Simulation summary

With HSE06 on r2SCAN geometries, we obtain for an O atom (bonded to 1 In, 2 Ga and 1 Zn at 1.91 to 2.25 Å) in amorphous phase of InGaZnO4 (270 K/ps quench) (defect-free, quenched sample 5) (remark: such values missed their lab check; a learned potential made the glass; the sign means little, as η is near 1) a ¹⁷O quadrupolar coupling constant C_Q of -2.31 MHz.
Calculations on an O atom (bonded to 1 In, 1 Ga and 1 Zn; 3.48 Å from the defect) at interstitial H (charge +1; as a hydroxyl; nearest metals Zn at 2.5 Å, Zn at 2.6 Å, In at 2.7 Å, In at 3.0 Å and Zn at 3.3 Å) in amorphous In-Ga-Zn oxide (In:Ga:Zn = 5:1:6) with HSE06 on r2SCAN geometries (remark: such values missed their lab check; a learned potential made the glass) yield a ¹⁷O quadrupolar coupling constant C_Q of 3.85 MHz.
Calculations on an O atom (bonded to 1 In and 2 Ga at 1.82 to 2.27 Å) in amorphous In-Ga-Zn oxide (In:Ga:Zn = 1:1:2) (defect-free, quenched sample 5) with r2SCAN with semicore states (remark: such values missed their lab check; a learned potential made the glass) yield a ¹⁷O quadrupolar coupling constant C_Q of 4.02 MHz.
Calculations on an O atom (bonded to 1 In, 1 Ga and 1 Zn; 3.54 Å from the defect) at an O vacancy holding one H (charge +1; as H on metal; the missing O was bonded to 1 In, 1 Ga and 1 Zn; nearest metals Ga at 2.0 Å, Zn at 2.0 Å, In at 2.2 Å, In at 3.2 Å and In at 3.3 Å) in In-Ga-Zn oxide (amorphous, 4:2:3 metal atomic ratio) with DFT-r2SCAN (remark: such values missed their lab check; a learned potential made the glass; includes a lasting rearrangement of the glass) yield a ¹⁷O quadrupolar coupling constant C_Q of 5.22 MHz and an EFG asymmetry parameter η of 0.55.
With LAK on r2SCAN geometries, we obtain for an O atom (bonded to 2 Ga and 1 Zn; 2.71 Å from the defect) at interstitial H (charge -1; as H on metal; nearest metals In at 1.7 Å, Ga at 2.5 Å, Ga at 2.6 Å, Ga at 3.3 Å and Ga at 3.3 Å) in amorphous In-Ga-Zn oxide (In:Ga:Zn = 2:2:1) (remark: such values missed their lab check; a learned potential made the glass; the structure isn't a minimum in HSE06; usually not the lowest form at this charge) a ¹⁷O quadrupolar coupling constant C_Q of 4.78 MHz.
Calculations on an O atom (bonded to 2 Ga and 2 Zn at 1.86 to 2.11 Å) in a-GaZnO (Ga:Zn = 2:1) (defect-free, quenched sample 2) with HSE06 on r2SCAN geometries (remark: such values missed their lab check; a learned potential made the glass) yield a ¹⁷O quadrupolar coupling constant C_Q of 3.62 MHz.
Calculations on an O atom (bonded to 3 In and 1 Zn at 1.98 to 2.38 Å) in a-InZnO (In:Zn = 1:1) (defect-free, quenched sample 2) with LAK on r2SCAN geometries (remark: such values missed their lab check; a learned potential made the glass) yield a ¹⁷O quadrupolar coupling constant C_Q of 2.74 MHz.
Calculations on an O atom (bonded to 3 Ga and 1 Zn; 3.56 Å from the defect) at interstitial H (charge +1; as a hydroxyl; nearest metals Ga at 2.4 Å, Zn at 2.4 Å, Ga at 2.6 Å, Ga at 3.1 Å and Ga at 3.2 Å) in a-GaZnO (Ga:Zn = 5:1) with LAK on r2SCAN geometries (remark: such values missed their lab check; a learned potential made the glass) yield a ¹⁷O quadrupolar coupling constant C_Q of 3.68 MHz.
Calculations on an O atom (bonded to 3 In; to 4 In without the defect; 3.25 Å from the defect) at an O vacancy holding two H (charge +2; as one H on metal and a hydroxyl; the missing O was bonded to 4 In; nearest metals In at 2.1 Å, In at 2.2 Å, In at 2.3 Å, In at 2.7 Å and In at 3.6 Å) in In-Ga-Zn oxide (amorphous, 4:1:1 metal atomic ratio) with HSE06 on r2SCAN geometries (remark: such values missed their lab check; a learned potential made the glass; includes a lasting rearrangement of the glass) yield a ¹⁷O quadrupolar coupling constant C_Q of 4.74 MHz.
With LAK on r2SCAN geometries, we obtain for an O atom (bonded to 3 In and 1 Ga at 1.87 to 2.27 Å) in In-Ga-Zn oxide (amorphous, 3:2:1 metal atomic ratio) (defect-free, quenched sample 1) (remark: such values missed their lab check; a learned potential made the glass; the sign means little, as η is near 1) a ¹⁷O quadrupolar coupling constant C_Q of -3.17 MHz.
Calculations on an O atom (bonded to 3 In and 1 Zn at 1.96 to 2.25 Å) in In-Ga-Zn oxide (amorphous, 10:1:1 metal atomic ratio) (defect-free, quenched sample 2) with LAK on r2SCAN geometries (remark: such values missed their lab check; a learned potential made the glass) yield a ¹⁷O quadrupolar coupling constant C_Q of 2.29 MHz.
With HSE06 on r2SCAN geometries, we obtain for an O atom (bonded to 1 In, 1 Ga and 2 Zn at 1.86 to 2.42 Å) in amorphous In-Ga-Zn oxide (In:Ga:Zn = 3:1:2) (defect-free, quenched sample 5) (remark: such values missed their lab check; a learned potential made the glass) a ¹⁷O quadrupolar coupling constant C_Q of 3.94 MHz.